TiPd2 (I4/mmm): calculated and measured properties

Lattice constant c. Measurements give 8.48 Å (MoSi2 type). Calculations give 8.592 Å with PBEsol and 8.675 Å with r2SCAN.

Lattice constant a. Experiment gives 3.24 Å (MoSi2 type). Calculations give 3.227 Å with PBEsol and 3.248 Å with r2SCAN.